Calculated properties

crystal  space group  system  theory  remark  ionization potential [eV]
Pb2Sn2S3Se  P4mm  (110) surface, 5.9 Å film  HSE06  -  4.73
In2PAs  Cm  (010)-oriented surface, film thickness 4.2 Å  r2SCAN+D3(BJ)-ATM  -  5.46
InAl2P2As  I-4m2  (100)-oriented surface, film thickness 8.0 Å  r2SCAN  -  5.63
thallium gallium selenide TlGaSe2  I4/mcm  (100)-oriented surface, film thickness 15.9 Å  LDA  -  5.95
strontium lead telluride Sr3PbTe4  P4/mmm  (110)-oriented surface, film thickness 13.1 Å  LDA  -  4.80
cubic BaF2  -  (110)-oriented surface, film thickness 10.9 Å  PBEsol  -  6.41
PdN2O6  -  two-dimensional structure  SCAN  -  7.32
magnesium lead iodide MgPb2I6  C2/m  two-dimensional structure, 3-layer  vdW-DF-C09  -  6.17
Cu2CrSe4  I-42m  sheet, 3 layers  HSE06  -  5.42
potassium lithium copper bromide KLiCu2Br4  I222  (001)-oriented surface, film thickness 8.3 Å  vdW-DF3-opt2  -  5.70
Sn4Ge4Se5Te3  Pm  two-dimensional structure, 1-layer-thick film  HSE06  doubtful  4.30
sodium indium gallium selenide Na2InGaSe4  I-4  (100)-oriented surface, film thickness 6.7 Å  HSE06  -  5.90